At the HSE06 level, CsKAl2Cl8 in R-3, #148 shows a theoretical band gap of 7.01 eV.
At the HSE06 level, C12H8CuN4S2 in C2/c, #15 shows a theoretical band gap of 2.97 eV.
At the HSE06 level, K3FeAs2O6 in P-3m1, #164 shows a theoretical band gap of 2.59 eV.
At the HSE06 level, C18H32CuN2O16 in P-1 shows a theoretical band gap of 4.43 eV.
According to r²SCAN+rVV10, Ba3Zn2As2P2 in C2/m, #12 has a theoretical band gap of 0.00 eV.
At the HSE06 level, FeRhP6 in C2/m, #12 shows a theoretical band gap of 0.00 eV.
According to HSE06, Sr3Ti2O6 in Immm has a theoretical band gap of 0.00 eV.
According to HSE06, Fr2LiCmBr6 in Fm-3m, #225 has a theoretical band gap of 5.27 eV.
At the HSE06 level, Ca4O3F2 in C2/m, #12 shows a theoretical band gap of 5.64 eV.
At the HSE06 level, Sr2EuFeO5 in Fmmm, #69 shows a theoretical band gap of 2.20 eV.
According to HSE06, NH4ScF4 in Pnma has a theoretical band gap of 8.79 eV.
At the HSE06 level, K3PaTe4 in Cmmm shows a theoretical band gap of 1.58 eV.